compound  space group  system  theory  volume [Å³ per atom]
Ca₄LaLuGe₂N₂  P4/mmm, tetragonal  superlattice period 1 + 1  DFT-PBEsol  21